DFT results

## interstitial Ru in borosilicate glass at 4 B : 15 Si, charge state +2, averaged over the lowest-energy site in each cell
DFT-r2SCAN results
remark: this method missed its lab check; the glass is a bond-switching model
distance from Ru to its nearest atom: 2.12 Å

## an extra Ru atom in porous organosilicate glass (SiCOH) with two methyl groups to three Si, charge +2, mean over cells' lowest sites
DFT-r2SCAN results
remark: this method missed its lab check; the glass is a bond-switching model
distance from Ru to its nearest atom: 2.06 Å

## added Ru atom in a-Ga2O3, charge state +2, averaged over the lowest-energy site in each cell
DFT-r2SCAN results
remark: this method missed its lab check; a learned potential made the glass; charge or spin leaves the guest in some cells; an electronic state is unsure
distance from Ru to its nearest atom: 1.98 Å

## added Ru atom in a-LaAlO3, charge state +4, averaged over the lowest-energy site in each cell
DFT-r2SCAN results
remark: this method missed its lab check; a learned potential made the glass
distance from Ru to its nearest atom: 1.89 Å

## added Ru atom in a-Al3O3N, charge state 0, averaged over the lowest-energy site in each cell
DFT-r2SCAN results
remark: this method missed its lab check; a learned potential made the glass
distance from Ru to its nearest atom: 2.12 Å

## added Ru atom in a-SiN:H (H content 20 at.%), charge state +3, averaged over the lowest-energy site in each cell
DFT-r2SCAN results
remark: this method missed its lab check; the glass is a bond-switching model; charge or spin leaves the guest in some cells; an electronic state is unsure; the guest binds to a flaw of the glass in some cells
distance from Ru to its nearest atom: 1.85 Å

## Ru_i in a-SiOCN:H (11% H), charge state -1, averaged over the lowest-energy site in each cell
DFT-r2SCAN results
remark: this method missed its lab check; the glass is a bond-switching model
distance from Ru to its nearest atom: 1.88 Å

## single Ru interstitial in a-C:H with 36% H content, charge state +1, averaged over the lowest-energy site in each cell
DFT-r2SCAN results
remark: this method missed its lab check; the glass is a bond-switching model
distance from Ru to its nearest atom: 2.05 Å

## Si (silicon) (No. 227), interstitial ruthenium atom at a pure-edge Lomer dislocation, Burgers vector 1/2⟨110⟩, line along ⟨110⟩, glide plane (001), core structure: 5/7 ring, one defect per 15.4 Å of line
DFT-r2SCAN results
remark: the crystal between the cell's cores is strongly sheared
distance from Ru to its nearest atom (in the bulk, charge 0): 2.44 Å
Löwdin charge of Ru (in the bulk, charge 0): 0.22 e
Hirshfeld moment of Ru (in the bulk, charge 0): 0.96 μB
relaxation volume (in the bulk, charge 0): 2.2 Å³

## Al (Fm-3m), Ru on Al's site at the top of the slip by 1/6[11-2] on (111)
DFT-r2SCAN results
distance from Ru to its nearest atom (on the site nearest the fault plane): 2.651 Å
distance from Ru to its nearest atom (far from the fault): 2.739 Å
relaxation volume (far from the fault): -7.4 Å³

## interstitial Ru in a-SiCN:H with 21 at.% H, charge state +2, averaged over the lowest-energy site in each cell
DFT-r2SCAN results
remark: this method missed its lab check; the glass is a bond-switching model; charge or spin leaves the guest in some cells; the guest binds to a flaw of the glass in some cells
distance from Ru to its nearest atom: 1.73 Å

## an extra Ru atom in amorphous InGaZnO4, charge +4, mean over cells' lowest sites
DFT-r2SCAN results
remark: this method missed its lab check; a learned potential made the glass
distance from Ru to its nearest atom: 1.87 Å

## added Ru atom in a-Si2N2O, charge state -1, averaged over the lowest-energy site in each cell
DFT-r2SCAN results
remark: this method missed its lab check; a learned potential made the glass; the guest binds to a flaw of the glass in some cells
distance from Ru to its nearest atom: 2.02 Å

## W (Im-3m), Ru on W's site at the 1/2⟨111⟩ 71° mixed dislocation, Burgers vector 1/2⟨111⟩, line along ⟨111⟩, glide plane (110), one defect per 8.2 Å of line
DFT-PBEsol results
distance from Ru to its nearest atom (at the core): 2.45 Å
Löwdin charge of Ru (at the core): 0.16 e
distance of its best site from the core's centre: 1.3 Å
excess Voronoi volume of its best site in the clean core: -3.1 %

## Ta (tantalum) (No. 229), Ru solute substituting for Ta at the edge dislocation with Burgers vector 1/2⟨111⟩, slip vector 1/2⟨111⟩ on (110), line sense along ⟨112⟩, one defect per 8.0 Å of dislocation length
DFT-PBEsol results
distance from Ru to its nearest atom (at the core): 2.49 Å
Löwdin charge of Ru (at the core): 0.17 e
distance of its best site from the core's centre: 1.9 Å
excess Voronoi volume of its best site in the clean core: -3.3 %

## added Ru atom in a-TiO2, charge state +2, averaged over the lowest-energy site in each cell
DFT-r2SCAN results
remark: this method missed its lab check; a learned potential made the glass
distance from Ru to its nearest atom: 2.00 Å

## a-SiO2 with one OH per six Si and one extra Ru atom, charge state +3, averaged over the lowest-energy site in each cell
DFT-r2SCAN results
remark: this method missed its lab check; the glass is a bond-switching model
distance from Ru to its nearest atom: 1.87 Å

## added Ru atom in a-AlN, charge state +1, averaged over the lowest-energy site in each cell
DFT-r2SCAN results
remark: this method missed its lab check; a learned potential made the glass
distance from Ru to its nearest atom: 1.97 Å

## one additional Ru atom in an H-free amorphous SiOC network with 9% C, charge state -1, averaged over the lowest-energy site in each cell
DFT-r2SCAN results
remark: this method missed its lab check; the glass is a bond-switching model
distance from Ru to its nearest atom: 2.04 Å

## added Ru atom in a-Y2Si2O7, charge state 0, averaged over the lowest-energy site in each cell
DFT-r2SCAN results
remark: this method missed its lab check; a learned potential made the glass
distance from Ru to its nearest atom: 2.08 Å

## additional Ru atom in BPSG containing three B and two P atoms for every 14 Si atoms, charge state 0, averaged over the lowest-energy site in each cell
DFT-r2SCAN results
remark: this method missed its lab check; the glass is a bond-switching model
distance from Ru to its nearest atom: 1.95 Å

## Ru_i in a-SiBCN:H (8% H), charge state +2, averaged over the lowest-energy site in each cell
DFT-r2SCAN results
remark: this method missed its lab check; the glass is a bond-switching model; the guest binds to a flaw of the glass in some cells
distance from Ru to its nearest atom: 2.02 Å